Compound; Space group; System; Functional; Remark; Result
YAsSe4; P-1; at p = 0.5 GPa; r²SCAN+D3(BJ); -; calculated Eg 0.78 eV
RuMo5Al2; P-4m2; -; SevenNet-0 (machine-learned potential); -; min. optical phonon freq. at Γ (imag. as negative) 114.4 cm^-1
Ga3InP3Sb; Amm2; -; WC; doubtful: the gap is so narrow that the bands may be inverted; harmonic mean of the directional hole effective masses 0.107 m₀
Ba2SnPbO6; C2/m; -; HSE06 hybrid DFT; -; me* 0.24 m₀
Pb2SnSe2Te; P-3m1; -; DFT (PBEsol); without LO-TO splitting; top zone-centre optical mode 141 cm^-1
ScZrZn; P4/nmm; -; DFT-LDA; -; volume 19.1 A^3/atom
LaZnSn2; P4/nmm; -; DFT (PBEsol); -; "single-crystal elastic constant C33 74.21 GPa; single-crystal elastic constant C44 41.31 GPa; νH 0.255; isotropic aggregate VP 3.876 km s⁻¹; transverse wave speed cT in a polycrystalline solid 2.224 km s⁻¹; Debye temperature from elastic wave velocities 252.4 K"
TaTiMo10; P-1; -; DFT (PBEsol); without LO-TO splitting; top zone-centre optical mode 287 cm^-1